Relaxed structures from a DFT study of Ge substituting for Cu at the coincidence interface of Al-terminated θ-CuAl2(001) with two sheets of graphene

They can include metastable forms and reference structures, such as a clean host or a free molecule. Learned potentials proposed many of the starting structures, and made any amorphous part.

A periodic cell (Al64Cu31Ge), relaxed in r2SCAN+rVV10:
96
Lattice="11.9776 0 0 0 11.9776 0 0 0 9.5793" pbc="T T T"
Cu 2.996 2.995 1.193
Cu 8.97 2.998 1.194
Cu 5.984 5.982 1.193
Cu 11.974 5.982 1.194
Cu 2.998 8.969 1.192
Cu 8.972 8.97 1.193
Cu 5.985 11.971 1.193
Ge 11.974 11.969 1.193
Al 3.948 0.962 2.386
Al 6.93 2.04 2.393
Al 0.98 2.14 2.45
Al 5.037 3.947 2.391
Al 11.003 3.948 2.392
Al 2.039 5.036 2.394
Al 8.019 5.04 2.393
Al 3.948 6.925 2.392
Al 9.928 6.927 2.392
Al 0.966 8.018 2.387
Al 6.93 8.019 2.391
Al 5.038 9.925 2.394
Al 8.022 11.003 2.389
Al 9.829 0.982 2.451
Al 10.986 9.826 2.453
Al 2.141 10.984 2.451
Cu 3.016 3.002 3.599
Cu 8.963 3.015 3.6
Cu 5.984 5.983 3.589
Cu 11.973 5.984 3.587
Cu 3.005 8.949 3.598
Cu 8.953 8.96 3.599
Cu 5.984 11.972 3.587
Cu 11.972 11.972 3.582
Al 2.042 0.942 4.788
Al 8.02 0.949 4.797
Al 5.036 2.036 4.789
Al 11.024 2.045 4.79
Al 0.949 3.946 4.797
Al 6.929 3.946 4.791
Al 3.949 5.038 4.787
Al 9.937 5.034 4.788
Al 2.034 6.931 4.788
Al 8.02 6.925 4.789
Al 5.04 8.02 4.79
Al 11.019 8.019 4.8
Al 0.945 9.922 4.787
Al 6.934 9.931 4.786
Al 3.948 11.016 4.796
Al 9.926 11.021 4.787
Cu 2.992 2.992 5.982
Cu 8.974 2.993 5.983
Cu 5.984 5.982 5.983
Cu 11.974 5.983 5.983
Cu 2.993 8.973 5.982
Cu 8.975 8.973 5.983
Cu 5.985 11.971 5.983
Cu 11.973 11.971 5.983
Al 3.948 0.948 7.168
Al 9.926 0.943 7.18
Al 0.945 2.044 7.178
Al 6.934 2.035 7.177
Al 5.037 3.947 7.177
Al 11.017 3.947 7.168
Al 2.033 5.035 7.179
Al 8.021 5.04 7.176
Al 3.947 6.925 7.174
Al 9.934 6.93 7.178
Al 0.952 8.018 7.168
Al 6.931 8.018 7.175
Al 5.035 9.93 7.176
Al 11.024 9.922 7.179
Al 2.044 11.021 7.178
Al 8.021 11.016 7.168
Cu 3.005 3.014 8.366
Cu 8.953 3.004 8.367
Cu 5.983 5.983 8.377
Cu 11.972 5.983 8.379
Cu 3.019 8.959 8.366
Cu 8.964 8.952 8.367
Cu 5.984 11.972 8.378
Cu 11.975 11.972 8.383
Al 2.141 0.979 9.515
Al 10.985 2.14 9.516
Al 0.984 9.822 9.511
Al 9.827 10.989 9.514
Al 8.019 0.965 9.578
Al 5.038 2.041 9.572
Al 0.964 3.947 9.576
Al 6.927 3.946 9.573
Al 3.948 5.038 9.573
Al 9.929 5.038 9.572
Al 2.038 6.928 9.571
Al 8.018 6.929 9.574
Al 5.042 8.019 9.574
Al 11.005 8.018 9.578
Al 6.931 9.926 9.573
Al 3.95 11.001 9.577

A periodic cell (Al60C80Cu29Ge), relaxed in r2SCAN+rVV10 with the first 58 atoms held:
170
Lattice="5.9905 5.9905 0 -11.981 5.9905 0 -0.4196 -0.4196 19.7198" pbc="T T T"
C -1.664 1.918 14.944
C -3.055 2.309 14.935
C 0.729 2.502 14.941
C -0.66 2.914 14.92
C -5.859 3.106 14.927
C -7.25 3.51 14.918
C -1.061 4.307 14.917
C -2.451 4.716 14.936
C -7.655 4.902 14.927
C -9.041 5.315 14.938
C -0.06 5.302 14.94
C -5.254 5.507 14.93
C 3.722 5.499 14.941
C 2.335 5.91 14.925
C -2.864 6.102 14.932
C -4.254 6.506 14.918
C -9.45 6.704 14.92
C -10.842 7.105 14.925
C 1.934 7.302 14.92
C -8.452 7.706 14.935
C 0.545 7.71 14.938
C -4.659 7.897 14.932
C -6.044 8.309 14.936
C -2.257 8.504 14.942
C -8.843 9.097 14.944
C -6.454 9.7 14.917
C -7.846 10.1 14.92
C -5.459 10.701 14.94
C -1.261 0.516 14.996
C 1.737 3.51 14.996
C -3.456 3.708 14.985
C -4.858 4.113 14.963
C 1.332 4.911 14.953
C -6.648 5.902 14.963
C -11.84 6.102 14.953
C -0.46 6.701 14.998
C -1.862 7.109 14.981
C -7.053 7.305 14.985
C -3.652 8.898 14.981
C -4.059 10.301 14.998
Cu -1.098 0.675 17.244
Cu 1.895 3.673 17.244
Cu -3.961 3.789 17.232
Cu -6.971 6.799 17.232
Cu -0.973 6.787 17.231
Cu -3.974 9.788 17.231
Al -3.086 1.701 18.49
Al -6.033 2.825 18.484
Al -0.11 2.755 18.494
Al -7.935 4.728 18.484
Al -1.942 4.727 18.487
Al 3.975 4.66 18.494
Al -10.982 5.792 18.486
Al -4.933 5.828 18.483
Al 1.022 5.769 18.486
Al -9.06 7.675 18.49
Al -3.03 7.73 18.478
Al -6.034 8.819 18.487
Al 1.416 2.112 1.133
Al -1.539 3.2 1.12
Al -5.633 5.133 1.071
Al 0.344 5.113 1.101
Al -8.638 6.238 1.081
Al -2.635 6.225 1.09
Al 3.349 6.202 1.133
Al -4.532 8.129 1.089
Al 1.468 8.111 1.083
Al -7.546 9.22 1.092
Al -1.529 9.227 1.089
Al -5.651 11.12 1.128
Cu -3.582 4.168 2.271
Cu 2.388 4.162 2.308
Cu -6.591 7.181 2.265
Cu -0.582 7.165 2.269
Cu -3.594 10.181 2.274
Cu -0.607 1.17 2.37
Al -5.623 3.217 3.431
Al -7.545 5.136 3.431
Al -1.542 5.124 3.44
Al -4.557 6.208 3.426
Al -2.622 8.134 3.427
Al -5.636 9.218 3.44
Al -2.609 2.14 3.529
Al 0.36 3.172 3.548
Al 4.424 5.161 3.546
Al -10.573 6.205 3.53
Al 1.455 6.22 3.457
Al -8.64 8.111 3.455
Cu -6.583 7.165 4.64
Cu -0.6 7.176 4.643
Cu -3.609 4.197 4.651
Cu 2.395 4.171 4.697
Cu -3.571 10.141 4.654
Cu -0.599 1.175 4.902
Al -4.556 2.136 5.8
Al -5.657 5.124 5.794
Al 0.343 5.141 5.804
Al -8.618 6.212 5.8
Al -2.65 6.233 5.791
Al -4.534 8.103 5.79
Al -7.53 9.198 5.801
Al -1.523 9.216 5.801
Al 1.504 2.148 5.907
Al -1.586 3.306 5.869
Al 3.288 6.195 5.907
Al -5.596 11.027 5.871
Cu -3.631 4.201 7.09
Cu -6.575 7.168 7.075
Cu -0.611 7.172 7.079
Cu -3.549 10.134 7.093
Cu 2.4 4.173 7.17
Ge -0.598 1.179 7.562
Al -2.934 2.177 8.146
Al -5.694 3.243 8.068
Al 0.277 3.564 8.129
Al 4.525 4.779 8.127
Al -7.476 5.109 8.068
Al -1.677 5.236 8.146
Al -10.245 6.165 8.149
Al 1.394 6.23 8.117
Al -4.533 6.251 8.059
Al -8.585 8.102 8.112
Al -2.666 8.071 8.051
Al -5.501 9.098 8.15
C -1.232 0.588 11.612
C -2.624 0.991 11.612
C 1.164 1.188 11.609
C -0.229 1.591 11.61
C 2.167 2.19 11.613
C -3.029 2.384 11.606
C -4.423 2.789 11.61
C -0.633 2.984 11.61
C -2.025 3.388 11.606
C -7.222 3.583 11.626
C 1.764 3.583 11.616
C -8.614 3.987 11.618
C 0.371 3.987 11.613
C -4.827 4.182 11.619
C 4.16 4.182 11.611
C -6.219 4.586 11.627
C 2.767 4.586 11.614
C -2.43 4.781 11.605
C -3.824 5.185 11.614
C 5.163 5.185 11.61
C -9.018 5.38 11.609
C -0.033 5.38 11.613
C -10.412 5.785 11.603
C -1.426 5.785 11.608
C -6.623 5.978 11.621
C 2.364 5.978 11.611
C -8.016 6.383 11.612
C 0.97 6.383 11.607
C -4.227 6.578 11.619
C -5.62 6.982 11.616
C -1.831 7.178 11.619
C -3.224 7.582 11.623
C -8.421 7.776 11.61
C 0.565 7.777 11.61
C -0.828 8.181 11.619
C -6.025 8.375 11.608
C -7.417 8.779 11.611
C -3.627 8.974 11.618
C -5.021 9.379 11.606
C -5.425 10.772 11.608
Cu -1.041 0.731 19.639
Cu 1.95 3.729 19.628
Cu -3.994 3.764 19.603
Cu -6.996 6.767 19.595
Cu -1.003 6.759 19.6
Cu -4.001 9.758 19.607

A periodic cell (Al60C80Cu29Ge), relaxed in r2SCAN+rVV10 with the first 58 atoms held:
170
Lattice="5.9905 5.9905 0 -11.981 5.9905 0 -0.4196 -0.4196 19.7198" pbc="T T T"
C -1.664 1.918 14.944
C -3.055 2.309 14.935
C 0.729 2.502 14.941
C -0.66 2.914 14.92
C -5.859 3.106 14.927
C -7.25 3.51 14.918
C -1.061 4.307 14.917
C -2.451 4.716 14.936
C -7.655 4.902 14.927
C -9.041 5.315 14.938
C -0.06 5.302 14.94
C -5.254 5.507 14.93
C 3.722 5.499 14.941
C 2.335 5.91 14.925
C -2.864 6.102 14.932
C -4.254 6.506 14.918
C -9.45 6.704 14.92
C -10.842 7.105 14.925
C 1.934 7.302 14.92
C -8.452 7.706 14.935
C 0.545 7.71 14.938
C -4.659 7.897 14.932
C -6.044 8.309 14.936
C -2.257 8.504 14.942
C -8.843 9.097 14.944
C -6.454 9.7 14.917
C -7.846 10.1 14.92
C -5.459 10.701 14.94
C -1.261 0.516 14.996
C 1.737 3.51 14.996
C -3.456 3.708 14.985
C -4.858 4.113 14.963
C 1.332 4.911 14.953
C -6.648 5.902 14.963
C -11.84 6.102 14.953
C -0.46 6.701 14.998
C -1.862 7.109 14.981
C -7.053 7.305 14.985
C -3.652 8.898 14.981
C -4.059 10.301 14.998
Cu -1.098 0.675 17.244
Cu 1.895 3.673 17.244
Cu -3.961 3.789 17.232
Cu -6.971 6.799 17.232
Cu -0.973 6.787 17.231
Cu -3.974 9.788 17.231
Al -3.086 1.701 18.49
Al -6.033 2.825 18.484
Al -0.11 2.755 18.494
Al -7.935 4.728 18.484
Al -1.942 4.727 18.487
Al 3.975 4.66 18.494
Al -10.982 5.792 18.486
Al -4.933 5.828 18.483
Al 1.022 5.769 18.486
Al -9.06 7.675 18.49
Al -3.03 7.73 18.478
Al -6.034 8.819 18.487
Al 1.45 2.095 1.094
Al -1.544 3.214 1.082
Al -5.634 5.135 1.077
Al 0.344 5.115 1.09
Al -8.622 6.204 1.124
Al -2.648 6.239 1.083
Al 3.333 6.202 1.099
Al -4.534 8.145 1.123
Al 1.458 8.121 1.084
Al -7.535 9.207 1.091
Al -1.547 9.233 1.123
Al -5.625 11.094 1.127
Cu -0.594 1.158 2.283
Cu 2.401 4.149 2.278
Cu -3.593 4.181 2.261
Cu -6.58 7.171 2.295
Cu -0.598 7.175 2.268
Cu -3.586 10.166 2.363
Al -2.628 2.136 3.432
Al -5.63 3.221 3.434
Al 0.362 3.194 3.443
Al -1.546 5.131 3.422
Al -4.532 6.222 3.442
Al 1.442 6.194 3.432
Al -7.571 5.132 3.533
Al 4.441 5.113 3.453
Al -10.545 6.179 3.53
Al -8.63 8.107 3.457
Al -2.62 8.153 3.517
Al -5.59 9.202 3.539
Cu -3.577 4.166 4.633
Cu -0.567 7.144 4.645
Cu -0.619 1.185 4.668
Cu 2.396 4.167 4.656
Cu -6.579 7.162 4.683
Cu -3.582 10.158 4.889
Al -4.518 2.112 5.78
Al 1.441 2.135 5.815
Al -1.542 3.233 5.804
Al -5.612 5.108 5.786
Al 0.357 5.096 5.803
Al -2.626 6.198 5.791
Al 3.336 6.215 5.809
Al -7.543 9.211 5.808
Al -8.606 6.276 5.892
Al -4.553 8.05 5.885
Al -1.446 9.166 5.857
Al -5.711 11.145 5.873
Cu -0.625 1.207 7.118
Cu -3.588 4.155 7.065
Cu 2.4 4.177 7.098
Cu -6.58 7.146 7.149
Cu -0.562 7.116 7.078
Ge -3.573 10.164 7.531
Al -2.689 2.112 8.063
Al 0.318 3.29 8.075
Al -7.165 5.012 8.103
Al -1.546 5.076 8.079
Al 4.387 5.189 8.123
Al -4.511 6.171 8.092
Al 1.49 6.228 8.066
Al -2.577 7.836 8.13
Al -8.624 8.154 8.116
Al -5.923 9.231 8.135
Al -5.494 3.052 8.154
Al -10.569 6.498 8.153
C -1.366 0.534 11.619
C 1.03 1.134 11.614
C -0.362 1.537 11.617
C 2.033 2.136 11.621
C -3.162 2.33 11.61
C -4.556 2.735 11.607
C -0.766 2.929 11.615
C -2.159 3.333 11.608
C -7.356 3.529 11.62
C 1.63 3.529 11.621
C 0.237 3.933 11.617
C -4.961 4.128 11.617
C 4.025 4.128 11.618
C -6.353 4.532 11.624
C 2.633 4.532 11.618
C -2.564 4.726 11.604
C -3.957 5.131 11.611
C 5.029 5.131 11.617
C -9.153 5.326 11.607
C -0.167 5.325 11.611
C -10.546 5.73 11.606
C -1.56 5.73 11.605
C -6.757 5.925 11.617
C 2.229 5.924 11.613
C -8.15 6.329 11.609
C 0.836 6.329 11.605
C -4.361 6.524 11.617
C -5.754 6.928 11.615
C 3.232 6.928 11.617
C -1.965 7.124 11.614
C -3.358 7.528 11.621
C -8.555 7.722 11.613
C 0.431 7.722 11.605
C -0.962 8.127 11.613
C -6.158 8.321 11.609
C -7.551 8.726 11.613
C -3.761 8.92 11.615
C -5.154 9.325 11.607
C -2.758 9.923 11.613
C -5.559 10.717 11.612
Cu -1.038 0.725 19.617
Cu 1.955 3.726 19.61
Cu -4 3.768 19.594
Cu -6.994 6.762 19.611
Cu -1.007 6.766 19.605
Cu -3.997 9.754 19.63

A periodic cell (Al60C80Cu29Ge), relaxed in r2SCAN+rVV10 with the first 58 atoms held:
170
Lattice="5.9905 5.9905 0 -11.981 5.9905 0 -0.4196 -0.4196 19.7198" pbc="T T T"
C -1.664 1.918 14.944
C -3.055 2.309 14.935
C 0.729 2.502 14.941
C -0.66 2.914 14.92
C -5.859 3.106 14.927
C -7.25 3.51 14.918
C -1.061 4.307 14.917
C -2.451 4.716 14.936
C -7.655 4.902 14.927
C -9.041 5.315 14.938
C -0.06 5.302 14.94
C -5.254 5.507 14.93
C 3.722 5.499 14.941
C 2.335 5.91 14.925
C -2.864 6.102 14.932
C -4.254 6.506 14.918
C -9.45 6.704 14.92
C -10.842 7.105 14.925
C 1.934 7.302 14.92
C -8.452 7.706 14.935
C 0.545 7.71 14.938
C -4.659 7.897 14.932
C -6.044 8.309 14.936
C -2.257 8.504 14.942
C -8.843 9.097 14.944
C -6.454 9.7 14.917
C -7.846 10.1 14.92
C -5.459 10.701 14.94
C -1.261 0.516 14.996
C 1.737 3.51 14.996
C -3.456 3.708 14.985
C -4.858 4.113 14.963
C 1.332 4.911 14.953
C -6.648 5.902 14.963
C -11.84 6.102 14.953
C -0.46 6.701 14.998
C -1.862 7.109 14.981
C -7.053 7.305 14.985
C -3.652 8.898 14.981
C -4.059 10.301 14.998
Cu -1.098 0.675 17.244
Cu 1.895 3.673 17.244
Cu -3.961 3.789 17.232
Cu -6.971 6.799 17.232
Cu -0.973 6.787 17.231
Cu -3.974 9.788 17.231
Al -3.086 1.701 18.49
Al -6.033 2.825 18.484
Al -0.11 2.755 18.494
Al -7.935 4.728 18.484
Al -1.942 4.727 18.487
Al 3.975 4.66 18.494
Al -10.982 5.792 18.486
Al -4.933 5.828 18.483
Al 1.022 5.769 18.486
Al -9.06 7.675 18.49
Al -3.03 7.73 18.478
Al -6.034 8.819 18.487
Al 1.448 2.097 1.09
Al -1.541 3.215 1.081
Al -5.635 5.148 1.107
Al 0.341 5.117 1.091
Al -8.605 6.224 1.121
Al -2.644 6.242 1.08
Al 3.333 6.2 1.1
Al -4.549 8.128 1.121
Al 1.46 8.127 1.087
Al -7.533 9.196 1.119
Al -1.533 9.232 1.096
Al -5.638 11.097 1.1
Cu -0.595 1.161 2.276
Cu 2.399 4.149 2.284
Cu -3.588 4.188 2.267
Cu -0.594 7.179 2.266
Cu -3.584 10.169 2.294
Cu -6.579 7.173 2.357
Al -2.621 2.138 3.432
Al -5.628 3.225 3.435
Al 0.365 3.204 3.445
Al -1.547 5.131 3.427
Al 1.437 6.2 3.433
Al -2.64 8.115 3.443
Al 4.44 5.117 3.452
Al -7.54 5.167 3.527
Al -10.524 6.221 3.453
Al -4.57 6.208 3.515
Al -8.592 8.128 3.529
Al -5.618 9.175 3.531
Cu -3.564 4.152 4.644
Cu -0.586 7.162 4.639
Cu -0.594 1.175 4.654
Cu 2.383 4.192 4.667
Cu -3.582 10.161 4.678
Cu -6.579 7.167 4.883
Al -4.522 2.112 5.784
Al 1.435 2.137 5.814
Al -1.518 3.22 5.8
Al 0.338 5.123 5.808
Al -2.616 6.207 5.794
Al 3.347 6.231 5.808
Al -1.525 9.197 5.791
Al -5.638 11.118 5.804
Al -5.589 5.037 5.854
Al -8.69 6.2 5.883
Al -4.469 8.133 5.878
Al -7.573 9.288 5.87
Cu -0.599 1.178 7.096
Cu -3.543 4.144 7.08
Cu 2.369 4.205 7.116
Cu -0.577 7.167 7.073
Cu -3.572 10.161 7.138
Ge -6.588 7.162 7.525
Al -2.644 2.101 8.072
Al -5.494 3.108 8.136
Al 0.288 3.257 8.075
Al -7.449 4.782 8.109
Al -1.496 5.119 8.077
Al 4.38 5.184 8.12
Al -10.566 6.208 8.11
Al -4.255 6.169 8.122
Al 1.476 6.275 8.06
Al -2.592 8.104 8.096
Al -8.918 8.157 8.149
Al -5.65 9.503 8.134
C -0.778 1.03 11.615
C -2.171 1.433 11.609
C 1.618 1.629 11.617
C 0.225 2.033 11.614
C -4.971 2.228 11.604
C 2.62 2.632 11.611
C -2.575 2.828 11.603
C -3.968 3.232 11.604
C -0.179 3.426 11.61
C -1.572 3.83 11.607
C -6.769 4.025 11.62
C 2.217 4.025 11.613
C -8.161 4.429 11.612
C 0.824 4.429 11.61
C -4.373 4.625 11.61
C 4.613 4.624 11.613
C -5.766 5.028 11.616
C 3.22 5.028 11.612
C -10.962 5.224 11.611
C -1.976 5.223 11.601
C -3.37 5.628 11.61
C 5.616 5.627 11.615
C -8.565 5.823 11.606
C 0.421 5.822 11.604
C -9.959 6.227 11.611
C -0.973 6.227 11.602
C -6.169 6.421 11.609
C 2.817 6.421 11.611
C -7.562 6.825 11.603
C 1.424 6.825 11.605
C -3.774 7.02 11.616
C -5.166 7.424 11.609
C -1.377 7.62 11.609
C -2.771 8.023 11.613
C -7.966 8.219 11.604
C -0.374 8.623 11.613
C -5.571 8.817 11.603
C -6.964 9.222 11.608
C -3.174 9.417 11.612
C -4.567 9.821 11.606
Cu -1.039 0.726 19.609
Cu 1.956 3.726 19.618
Cu -4.001 3.769 19.602
Cu -6.994 6.763 19.624
Cu -1.005 6.766 19.599
Cu -3.996 9.755 19.615

A periodic cell (Al60C80Cu29Ge), relaxed in r2SCAN+rVV10 with the first 58 atoms held:
170
Lattice="5.9905 5.9905 0 -11.981 5.9905 0 -0.4196 -0.4196 19.7198" pbc="T T T"
C -1.664 1.918 14.944
C -3.055 2.309 14.935
C 0.729 2.502 14.941
C -0.66 2.914 14.92
C -5.859 3.106 14.927
C -7.25 3.51 14.918
C -1.061 4.307 14.917
C -2.451 4.716 14.936
C -7.655 4.902 14.927
C -9.041 5.315 14.938
C -0.06 5.302 14.94
C -5.254 5.507 14.93
C 3.722 5.499 14.941
C 2.335 5.91 14.925
C -2.864 6.102 14.932
C -4.254 6.506 14.918
C -9.45 6.704 14.92
C -10.842 7.105 14.925
C 1.934 7.302 14.92
C -8.452 7.706 14.935
C 0.545 7.71 14.938
C -4.659 7.897 14.932
C -6.044 8.309 14.936
C -2.257 8.504 14.942
C -8.843 9.097 14.944
C -6.454 9.7 14.917
C -7.846 10.1 14.92
C -5.459 10.701 14.94
C -1.261 0.516 14.996
C 1.737 3.51 14.996
C -3.456 3.708 14.985
C -4.858 4.113 14.963
C 1.332 4.911 14.953
C -6.648 5.902 14.963
C -11.84 6.102 14.953
C -0.46 6.701 14.998
C -1.862 7.109 14.981
C -7.053 7.305 14.985
C -3.652 8.898 14.981
C -4.059 10.301 14.998
Cu -1.098 0.675 17.244
Cu 1.895 3.673 17.244
Cu -3.961 3.789 17.232
Cu -6.971 6.799 17.232
Cu -0.973 6.787 17.231
Cu -3.974 9.788 17.231
Al -3.086 1.701 18.49
Al -6.033 2.825 18.484
Al -0.11 2.755 18.494
Al -7.935 4.728 18.484
Al -1.942 4.727 18.487
Al 3.975 4.66 18.494
Al -10.982 5.792 18.486
Al -4.933 5.828 18.483
Al 1.022 5.769 18.486
Al -9.06 7.675 18.49
Al -3.03 7.73 18.478
Al -6.034 8.819 18.487
Al 1.445 2.095 1.088
Al -1.545 3.216 1.081
Al -5.638 5.148 1.109
Al 0.337 5.118 1.09
Al -8.608 6.222 1.123
Al -2.648 6.241 1.082
Al 3.328 6.201 1.097
Al -4.552 8.127 1.122
Al 1.455 8.128 1.09
Al -7.536 9.195 1.119
Al -1.536 9.231 1.099
Al -5.64 11.095 1.099
Cu -0.601 1.16 2.273
Cu 2.393 4.149 2.28
Cu -3.596 4.189 2.272
Cu -0.601 7.179 2.27
Cu -3.588 10.168 2.297
Cu -6.584 7.17 2.359
Al -2.63 2.139 3.43
Al -5.636 3.225 3.442
Al 0.355 3.206 3.438
Al -1.558 5.134 3.433
Al 4.434 5.115 3.446
Al 1.428 6.2 3.434
Al -2.647 8.115 3.449
Al -7.548 5.167 3.535
Al -10.53 6.22 3.451
Al -4.578 6.206 3.523
Al -8.598 8.127 3.526
Al -5.624 9.171 3.533
Cu -0.605 1.176 4.646
Cu -0.596 7.163 4.645
Cu -3.574 4.15 4.652
Cu 2.373 4.19 4.66
Cu -3.592 10.161 4.683
Cu -6.59 7.167 4.888
Al -4.535 2.111 5.793
Al 1.426 2.132 5.804
Al -1.528 3.22 5.8
Al 0.328 5.122 5.807
Al -2.628 6.205 5.803
Al 3.335 6.229 5.797
Al -1.538 9.198 5.8
Al -5.65 11.121 5.798
Al -5.6 5.04 5.863
Al -8.699 6.196 5.891
Al -4.481 8.132 5.885
Al -7.582 9.292 5.869
Cu -0.611 1.177 7.082
Cu -3.556 4.139 7.094
Cu 2.356 4.199 7.103
Cu -0.587 7.163 7.083
Cu -3.596 10.156 7.147
Ge -6.595 7.162 7.539
Al -2.655 2.088 8.064
Al -5.529 3.123 8.134
Al 0.29 3.24 8.074
Al -7.484 4.793 8.126
Al -1.494 5.104 8.075
Al 4.332 5.218 8.135
Al -10.59 6.208 8.114
Al -4.264 6.163 8.14
Al 1.463 6.261 8.065
Al -2.603 8.104 8.105
Al -8.934 8.151 8.137
Al -5.7 9.528 8.122
C -0.244 1.43 11.614
C -1.636 1.834 11.616
C 0.76 2.433 11.616
C -4.436 2.628 11.618
C -5.83 3.033 11.615
C -2.04 3.228 11.617
C -3.433 3.632 11.617
C 0.355 3.826 11.617
C -1.037 4.231 11.621
C -6.234 4.426 11.62
C 2.751 4.425 11.612
C -7.626 4.83 11.615
C 1.359 4.829 11.613
C -3.837 5.024 11.616
C -5.231 5.429 11.615
C 3.755 5.429 11.614
C -10.426 5.624 11.617
C -1.442 5.623 11.617
C -11.821 6.028 11.617
C -2.835 6.028 11.621
C -8.031 6.224 11.615
C 0.955 6.223 11.612
C -9.424 6.628 11.621
C -0.438 6.628 11.614
C -5.635 6.822 11.612
C 3.35 6.822 11.62
C -7.028 7.227 11.613
C 1.959 7.226 11.62
C -3.239 7.42 11.622
C -4.631 7.825 11.618
C -9.828 8.019 11.62
C -0.842 8.019 11.614
C -2.236 8.424 11.616
C -7.431 8.619 11.614
C -8.826 9.023 11.614
C -5.036 9.218 11.615
C -6.429 9.623 11.619
C -2.64 9.817 11.616
C -4.032 10.221 11.617
C -6.833 11.015 11.621
Cu -1.041 0.726 19.607
Cu 1.954 3.726 19.616
Cu -4.002 3.769 19.604
Cu -6.996 6.762 19.625
Cu -1.007 6.766 19.6
Cu -3.997 9.755 19.617

A periodic cell (Al60C80Cu30), relaxed in r2SCAN+rVV10 with the first 58 atoms held:
170
Lattice="5.9905 5.9905 0 -11.981 5.9905 0 -0.4196 -0.4196 19.7198" pbc="T T T"
C -1.664 1.918 14.944
C -3.055 2.309 14.935
C 0.729 2.502 14.941
C -0.66 2.914 14.92
C -5.859 3.106 14.927
C -7.25 3.51 14.918
C -1.061 4.307 14.917
C -2.451 4.716 14.936
C -7.655 4.902 14.927
C -9.041 5.315 14.938
C -0.06 5.302 14.94
C -5.254 5.507 14.93
C 3.722 5.499 14.941
C 2.335 5.91 14.925
C -2.864 6.102 14.932
C -4.254 6.506 14.918
C -9.45 6.704 14.92
C -10.842 7.105 14.925
C 1.934 7.302 14.92
C -8.452 7.706 14.935
C 0.545 7.71 14.938
C -4.659 7.897 14.932
C -6.044 8.309 14.936
C -2.257 8.504 14.942
C -8.843 9.097 14.944
C -6.454 9.7 14.917
C -7.846 10.1 14.92
C -5.459 10.701 14.94
C -1.261 0.516 14.996
C 1.737 3.51 14.996
C -3.456 3.708 14.985
C -4.858 4.113 14.963
C 1.332 4.911 14.953
C -6.648 5.902 14.963
C -11.84 6.102 14.953
C -0.46 6.701 14.998
C -1.862 7.109 14.981
C -7.053 7.305 14.985
C -3.652 8.898 14.981
C -4.059 10.301 14.998
Cu -1.098 0.675 17.244
Cu 1.895 3.673 17.244
Cu -3.961 3.789 17.232
Cu -6.971 6.799 17.232
Cu -0.973 6.787 17.231
Cu -3.974 9.788 17.231
Al -3.086 1.701 18.49
Al -6.033 2.825 18.484
Al -0.11 2.755 18.494
Al -7.935 4.728 18.484
Al -1.942 4.727 18.487
Al 3.975 4.66 18.494
Al -10.982 5.792 18.486
Al -4.933 5.828 18.483
Al 1.022 5.769 18.486
Al -9.06 7.675 18.49
Al -3.03 7.73 18.478
Al -6.034 8.819 18.487
Al 1.436 2.109 1.109
Al -1.546 3.215 1.1
Al -5.629 5.133 1.088
Al 0.34 5.122 1.11
Al -8.628 6.227 1.1
Al -2.636 6.23 1.102
Al 3.328 6.206 1.109
Al -4.529 8.125 1.1
Al 1.457 8.124 1.102
Al -7.543 9.212 1.098
Al -1.533 9.225 1.109
Al -5.642 11.103 1.109
Cu -0.608 1.169 2.295
Cu -3.588 4.178 2.286
Cu 2.388 4.163 2.295
Cu -6.582 7.173 2.283
Cu -0.591 7.174 2.293
Cu -3.587 10.169 2.292
Al -2.63 2.141 3.475
Al -5.62 3.211 3.478
Al 0.36 3.202 3.484
Al -7.548 5.141 3.475
Al -1.558 5.143 3.478
Al 4.422 5.132 3.483
Al -10.549 6.202 3.478
Al -4.553 6.207 3.467
Al 1.433 6.203 3.478
Al -8.62 8.131 3.472
Al -2.624 8.137 3.476
Al -5.62 9.202 3.475
Cu -0.597 1.173 4.692
Cu -3.589 4.173 4.681
Cu 2.393 4.173 4.69
Cu -6.588 7.171 4.677
Cu -0.598 7.172 4.692
Cu -3.59 10.163 4.69
Al -4.538 2.126 5.846
Al 1.453 2.126 5.849
Al -1.537 3.225 5.84
Al -5.646 5.118 5.828
Al 0.344 5.124 5.849
Al -8.636 6.223 5.841
Al -2.649 6.219 5.846
Al 3.345 6.222 5.85
Al -4.54 8.112 5.841
Al -7.532 9.221 5.835
Al -1.543 9.216 5.855
Al -5.639 11.108 5.85
Cu -0.589 1.175 7.144
Cu -3.59 4.169 7.128
Cu 2.397 4.181 7.139
Cu -6.591 7.17 7.122
Cu -0.603 7.172 7.148
Cu -3.59 10.159 7.144
Al -2.661 2.105 8.099
Al -5.667 3.26 8.095
Al 0.324 3.257 8.098
Al -7.506 5.102 8.097
Al -1.52 5.092 8.097
Al 4.48 5.088 8.097
Al -4.548 6.213 8.105
Al -10.477 6.257 8.092
Al 1.483 6.263 8.096
Al -8.65 8.109 8.099
Al -2.711 8.056 8.086
Al -5.665 9.233 8.098
C -0.294 1.383 11.614
C -1.686 1.787 11.616
C 0.71 2.386 11.616
C -4.486 2.582 11.617
C -5.88 2.986 11.615
C -2.09 3.181 11.617
C -3.483 3.585 11.617
C 0.305 3.78 11.617
C -1.087 4.184 11.62
C -6.284 4.379 11.621
C 2.701 4.379 11.614
C -7.676 4.783 11.616
C 1.309 4.783 11.615
C -3.887 4.978 11.616
C -5.281 5.382 11.617
C 3.705 5.382 11.615
C -10.476 5.577 11.614
C -1.492 5.577 11.614
C -11.871 5.981 11.615
C -2.885 5.981 11.618
C -8.081 6.177 11.617
C 0.905 6.177 11.614
C -9.474 6.581 11.62
C -0.488 6.581 11.614
C -5.685 6.775 11.616
C 3.3 6.775 11.62
C -7.077 7.18 11.616
C 1.909 7.18 11.62
C -3.289 7.373 11.62
C -4.681 7.778 11.619
C -9.878 7.973 11.62
C -0.892 7.973 11.613
C -2.286 8.377 11.613
C -7.481 8.572 11.616
C -8.876 8.976 11.615
C -5.086 9.171 11.614
C -6.479 9.576 11.62
C -2.69 9.771 11.613
C -4.082 10.175 11.614
C -6.883 10.968 11.618
Cu -1.041 0.73 19.619
Cu 1.95 3.729 19.619
Cu -3.998 3.766 19.607
Cu -6.995 6.763 19.605
Cu -1.005 6.763 19.612
Cu -3.997 9.755 19.612
